Calculated properties

Formula, Case, Method, Bader charge of As (ground state) [e], "Bader charge of As (with the core hole, counting its charge) [e]"
clean GaAs(110), "surface As atom (bonded to 3 Ga, and to Al of the adsorbate; 0.2 Å below the adsorbate-free surface's top heavy atom) beside intact adsorbed AlMe3, coverage 0.74 per nm²", r²SCAN on r²SCAN+rVV10 geometries, -1.01, -0.95